DFT results

| compound | case | method | remark | result |
|---|---|---|---|---|
| bare TiN(100) | reaction Ru(PhEt)(Et-chd) → Ru(PhEt)* + Et-chd* (Ru(PhEt)(Et-chd) = (1-ethyl-1,4-cyclohexadiene)(ethylbenzene)ruthenium) at a full inhibitor layer of trimethoxy(propyl)silane (bound by Si(nPr)(OMe)3 → SiC5H13O2* + CH3O*; 1.7 per nm²), less one molecule per cell,, 1.78 nm² cell, gas at 10 Pa | transition-state theory on rev-vdW-DF2//r²SCAN+rVV10 | not checked against measurements; from a constrained structure, not a true saddle; the top may be a constrained point on the way into the layer; with estimated vibrations | common logarithm of the forward reaction rate coefficient (per second, from the adsorbed state) at 250 °C 2.7; log10 kr (reverse reaction, kr in s⁻¹) at 250 °C -6.3; log10 of the reactive sticking probability at 250 °C -8.4 |
| Cu(111) (clean surface) | reaction HfCp(NMe2)3 → Hf(C5H5)(NMe2)2* + NMe2* (HfCp(NMe2)3 = (cyclopentadienyl)tris(dimethylamido)hafnium) at a full inhibitor layer of octylphosphonic acid (bound by OctPO3H2 → PC8H18O3* + ½ H2; 5.4 per nm²), less one molecule per cell,, 1.48 nm² supercell, gas pressure 10 Pa | transition-state theory on rev-vdW-DF2//r²SCAN+rVV10 | not checked against measurements; a surface atom is drawn up, over an unknown barrier; from a constrained structure, not a true saddle; the inhibitors move aside, over an unknown barrier; the reference layer relaxed to a lower form; with estimated vibrations | common logarithm of the forward reaction rate coefficient (per second, from the adsorbed state) at 250 °C -37.5 |
| amorphous HfO2 with 6.7 OH per nm² | reaction Hf(NMe2)4 → HfC8H24N4(H)* (in which the surface's O-H bond parts, with what it took from the surface in brackets; Hf(NMe2)4 = tetrakis(dimethylamido)hafnium) at a full inhibitor layer of dichlorodimethylsilane (bound by SiMe2Cl2 + H* → SiC2H6Cl* + HCl; 3.3 per nm²), 1.19 nm² cell, gas at 10 Pa | transition-state theory on optB88-vdW//r²SCAN+rVV10 | not checked against measurements; one patch of a glass that a learned potential made; with estimated vibrations | common logarithm of the forward reaction rate coefficient (per second, from the adsorbed state) at 250 °C 2.4 |
| amorphous WO3 with 4.1 OH per nm² (a model of tungsten's native oxide) | reaction O-H* + MoCl5 → O-MoCl4* + HCl at a full inhibitor layer of ethanol (bound by EtOH + OH* → C2H5O* + H2O; 3.4 per nm²), less one molecule per cell,, 1.46 nm² cell, gas at 10 Pa | transition-state theory on optB88-vdW//r²SCAN+rVV10 | not checked against measurements; a lower path may exist; from a constrained structure, not a true saddle; one patch of a glass that a learned potential made; the products lie above the transition state; with estimated vibrations | common logarithm of the forward reaction rate coefficient (per second, from the adsorbed state) at 400 °C 5.4 |
| a-Si3N4 slab terminated by NH2 (4.3 nm⁻²) and NH (4.3 nm⁻²) | reaction N-[C6H12BO2]* + Hf(NMe2)4 → N-Hf(NMe2)3* + [C6H12BO2]NMe2 (Hf(NMe2)4 = tetrakis(dimethylamido)hafnium) at a full inhibitor layer of pinacolborane (bound by HBpin + H* → BC6H12O2* + H2; 1.7 per nm²), 1.16 nm² supercell, gas pressure 10 Pa | transition-state theory on HSE06-D3(BJ)//r²SCAN+rVV10 | not checked against measurements; its edge-sharing tetrahedra may be unusually reactive; one patch of a glass that a learned potential made; the slab has a lower form; with estimated vibrations | common logarithm of the forward reaction rate coefficient (per second, from the adsorbed state) at 250 °C -15.3 |
| bare Ru(0001) | reaction [C12H28NSi]* + HfCl4 → Cl* + [C12H28NSi]HfCl3* at a full inhibitor layer of (dimethylamino)dimethyl(octyl)silane (bound by SiMe2(nOct)(NMe2) → SiC12H28N* + ½ H2; 1.9 per nm²), 1.57 nm² cell, gas at 10 Pa | transition-state theory on optB88-vdW//r²SCAN+rVV10 | not checked against measurements; an unconfirmed saddle; with estimated vibrations | common logarithm of the forward reaction rate coefficient (per second, from the adsorbed state) at 250 °C 1.3 |
| Co(0001) (clean surface) | reaction MoCl5 → MoCl4* + Cl* at a full inhibitor layer of trimethoxy(propyl)silane (bound by Si(nPr)(OMe)3 → SiC6H15O3* + ½ H2; 1.4 per nm²), less one molecule per cell,, 1.47 nm² supercell, gas pressure 10 Pa | transition-state theory on rev-vdW-DF2//r²SCAN+rVV10 | not checked against measurements; an unconfirmed saddle; its electronic state is in doubt; with estimated vibrations | common logarithm of the forward reaction rate coefficient (per second, from the adsorbed state) at 400 °C 11.1 |
| a-Si2N2O (NH2: 1.7 nm⁻², OH: 3.4 nm⁻², NH: 3.4 nm⁻²) | reaction O-[C3H9Si]* + Hf(NMe2)4 → O-Hf(NMe2)3* + [C3H9Si]NMe2 (Hf(NMe2)4 = tetrakis(dimethylamido)hafnium) at a full inhibitor layer of (dimethylamino)trimethylsilane (bound by SiMe3(NMe2) + H* → SiC3H9* + C2H7N; 2.5 per nm²), 1.18 nm² supercell, gas pressure 10 Pa | transition-state theory on rev-vdW-DF2//r²SCAN+rVV10 | not checked against measurements; an unconfirmed saddle; its edge-sharing tetrahedra may be unusually reactive; one patch of a glass that a learned potential made; the slab has a lower form; with estimated vibrations | common logarithm of the forward reaction rate coefficient (per second, from the adsorbed state) at 250 °C -20.2 |
| a-Al2O3 (7.2 OH/nm²) | reaction O-[C3H9Si]* + ZnEt2 → O-ZnEt* + [C3H9Si]Et (ZnEt2 = diethylzinc) at a full inhibitor layer of (dimethylamino)trimethylsilane (bound by SiMe3(NMe2) + H* → SiC3H9* + C2H7N; 2.7 per nm²), 1.11 nm² supercell, gas pressure 10 Pa | transition-state theory on rev-vdW-DF2//r²SCAN+rVV10 | not checked against measurements; one patch of a glass that a learned potential made; the slab has a lower form; with estimated vibrations | common logarithm of the forward reaction rate coefficient (per second, from the adsorbed state) at 250 °C -7.5 |
| SiO2(101) (α-cristobalite, 4.9 surface Cl/nm²) | reaction RuCp2 → Ru(C5H5)* + C5H5* (opening one of the surface's Si-O bonds; RuCp2 = bis(cyclopentadienyl)ruthenium), 1.63 nm² supercell, gas pressure 10 Pa | transition-state theory on ωB97M-V//r²SCAN+rVV10 | r2SCAN+rVV10 missed its lab check on sticking probabilities; other bonds change too; with estimated vibrations | common logarithm of the forward reaction rate coefficient (per second, from the adsorbed state) at 250 °C -44.3 |
| ZnO(0001) (wurtzite, hydroxylated, bridging OH 5.6/nm²) | reaction O-[C3H9Si]* + Hf(NMe2)4 → O-Hf(NMe2)3* + [C3H9Si]NMe2 (Hf(NMe2)4 = tetrakis(dimethylamido)hafnium) at a full inhibitor layer of (dimethylamino)trimethylsilane (bound by SiMe3(NMe2) + H* → SiC3H9* + C2H7N; 2.8 per nm²), 1.44 nm² supercell, gas pressure 10 Pa | transition-state theory on rev-vdW-DF2//r²SCAN+rVV10 | not checked against measurements; a higher saddle may lie on the way; from a constrained structure, not a true saddle; the polar slab has an unscreened field; with estimated vibrations | common logarithm of the forward reaction rate coefficient (per second, from the adsorbed state) at 250 °C -23.9 |
| hydroxylated monoclinic ZrO2(-111), with 4.5 bridging OH per nm² | reaction Zr(NMe2)4 → Zr(NMe2)3* + NMe2* (Zr(NMe2)4 = tetrakis(dimethylamido)zirconium) at a full inhibitor layer of butanethiol (bound by BuSH + OH* → C4H9S* + H2O; 3.0 per nm²), less one molecule per cell,, 1.33 nm² cell, gas at 10 Pa | transition-state theory on optB88-vdW//r²SCAN+rVV10 | not checked against measurements; a lower path may exist; from a constrained structure, not a true saddle; the rate leaves out the wait in a deeper state, so may be far too fast; the top may be a constrained point on the way into the layer; the top of the way in, as none of the reaction's own was located; with estimated vibrations | common logarithm of the forward reaction rate coefficient (per second, from the adsorbed state) at 250 °C 7.0 |
| Mo(110) (clean surface) | reaction Mo(CO)6 → Mo(CO)5* + CO* at a full inhibitor layer of butyltrihydroxysilane (bound by Si(nBu)(OH)3 → SiC4H11O3* + ½ H2; 5.2 per nm²), 1.54 nm² supercell, gas pressure 10 Pa | transition-state theory on rev-vdW-DF2//r²SCAN+rVV10 | not checked against measurements; an inhibitor lifts off the surface, over an unknown barrier; from a constrained structure, not a true saddle; includes a rearrangement of the surface; other bonds change too; the inhibitors move aside, over an unknown barrier; the reference layer relaxed to a lower form; with estimated vibrations | common logarithm of the forward reaction rate coefficient (per second, from the adsorbed state) at 250 °C -55.6 |
| Si(100)-(2×1), with one OH and one H on each dimer, and every OH on the same side of the row | reaction O-H* + Hf(MeCp)2Me(OMe) → O-Hf(MeCp)2(OMe)* + CH4 (Hf(MeCp)2Me(OMe) = methoxo(methyl)bis(methylcyclopentadienyl)hafnium), 1.18 nm² cell, gas at 10 Pa | transition-state theory on HSE06-D3(BJ)//r²SCAN+rVV10 | r2SCAN+rVV10 missed its lab check on sticking probabilities; with estimated vibrations | common logarithm of the forward reaction rate coefficient (per second, from the adsorbed state) at 250 °C 5.2 |
| W(110) (clean surface) | reaction [C8H17S]* + HfCp(NMe2)3 → NMe2* + [C8H17S]Hf(C5H5)(NMe2)2 (HfCp(NMe2)3 = (cyclopentadienyl)tris(dimethylamido)hafnium) at a full inhibitor layer of 1-octanethiol (bound by OctSH → C8H17S* + ½ H2; 6.1 per nm²), less one molecule per cell,, 1.48 nm² supercell, gas pressure 10 Pa | transition-state theory on optB88-vdW//r²SCAN+rVV10 | not checked against measurements; an inhibitor lifts off the surface, over an unknown barrier; from a constrained structure, not a true saddle; with estimated vibrations | common logarithm of the forward reaction rate coefficient (per second, from the adsorbed state) at 250 °C -55.0 |
| rutile SnO2(110) with 4.7 nm⁻² terminal OH and 4.7 nm⁻² bridging OH | reaction O-[C3H9Si]* + Ru(EtCp)2 → O-Ru(EtCp)* + [C3H9Si]EtCp (Ru(EtCp)2 = bis(ethylcyclopentadienyl)ruthenium) at a full inhibitor layer of (dimethylamino)trimethylsilane (bound by SiMe3(NMe2) + H* → SiC3H9* + C2H7N; 2.3 per nm²), 1.29 nm² supercell, gas pressure 10 Pa | transition-state theory on optB88-vdW//r²SCAN+rVV10 | not checked against measurements; from a constrained structure, not a true saddle; sensitive to the slab's thickness; with estimated vibrations | common logarithm of the forward reaction rate coefficient (per second, from the adsorbed state) at 250 °C -38.9 |
| Si0.5Ge0.5(100)-(2×1):H (1 H per dimer atom) | reaction Si-H* + MoCl5 → Si-MoCl4* + HCl, 1.22 nm² supercell, gas pressure 10 Pa | transition-state theory on rev-vdW-DF2//r²SCAN+rVV10 | this method missed its lab check on sticking probabilities; one random arrangement of the alloy; with estimated vibrations | common logarithm of the forward reaction rate coefficient (per second, from the adsorbed state) at 250 °C 6.0 |
| wurtzite CoO(0001) with 5.7 bridging OH per nm² (a model of cobalt's native oxide) | reaction MoO2Cl2 → MoO2Cl* + Cl* at a full inhibitor layer of butylphosphonic acid (bound by BuPO3H2 → PC4H10O3* + H*; 2.8 per nm²), 1.40 nm² cell, gas at 10 Pa | transition-state theory on HSE06-D3(BJ)//r²SCAN+rVV10 | not checked against measurements; with estimated vibrations | common logarithm of the forward reaction rate coefficient (per second, from the adsorbed state) at 400 °C 3.7 |
| a-Ta2O5 (4.7 OH nm⁻²) bearing Ru(chd)(CO)2* from Ru(chd)(CO)3 → Ru(chd)(CO)2* + CO | reaction Ru(chd)(CO)2* + H2 → Ru(chd)(CO)(H2)* + CO, 1.27 nm² supercell, gas pressure 10 Pa | transition-state theory on HSE06-D3(BJ)//r²SCAN+rVV10 | not checked against measurements; one patch of a glass that a learned potential made; the ligand could probably leave far faster unaided; the precursor's own reaction is doubtful; the slab has a lower form; with estimated vibrations | common logarithm of the forward reaction rate coefficient (per second, from the adsorbed state) at 250 °C -4.6 |
| Rh(111) (clean surface) | reaction Hf(NMe2)4 → Hf(NMe2)3* + NMe2* (Hf(NMe2)4 = tetrakis(dimethylamido)hafnium) at a full inhibitor layer of butanethiol (bound by BuSH → C4H9S* + ½ H2; 7.0 per nm²), 0.99 nm² supercell, gas pressure 10 Pa | transition-state theory on rev-vdW-DF2//r²SCAN+rVV10 | not checked against measurements; a structure isn't fully relaxed; a surface atom is drawn up, over an unknown barrier; from a constrained structure, not a true saddle; its electronic state is in doubt; r2SCAN+rVV10's magnetism here may be an artefact; the top may be a constrained point on the way into the layer; with estimated vibrations | common logarithm of the forward reaction rate coefficient (per second, from the adsorbed state) at 250 °C -41.0 |